Calculated properties

Co replacing C in 3C-SiC (charge state +1, off-site Co (interstitial–vacancy-like), free-carrier scattering neglected, defect concentration 1×10²⁰ cm⁻³) was studied in HSE06 (partly with r2SCAN force constants) + T-matrix and Boltzmann transport (remark: the same calculation in r2SCAN missed its lab check on dopants that give free carriers; may not be converged in the phonon mesh; from a small supercell, whose images affect the defect strongly; rough, as a distortion around the defect is nearly unstable), where its lattice thermal conductivity at 300 K with defect scattering from the mass difference only equals 277 W/m·K.